polar orthorhombic HfO2 in Pca21, No. 29, (La_Hf + F_O) complex, charge +1, spin 1/2, on the O site with 3 Hf at a mean 2.10 Å, about C1 symmetry, nucleus: Hf with 7 O at 2.03 to 2.26 Å, 4.01 Å from the atom with the most spin by r2SCAN on HSE06 geometries (remark: a lower, rearranged state exists; the electron may be partly the host's own; the isotropic part lacks core polarization) -> isotropic hyperfine coupling constant of ¹⁷⁷Hf 11.0 MHz, ¹⁷⁷Hf anisotropic hyperfine parameter b (A∥ = a + 2b) 5.05 MHz